Simulation summary

According to PBEsol, Ge1 Sn5 [No. 8] (+2.4% equibiaxial strain in (010)) has a calculated band gap of 0.00 eV.
According to PBE, TlBiSe2 [R-3m] (-1% biaxial strain in the (0001) plane) has a calculated band gap of 0.00 eV.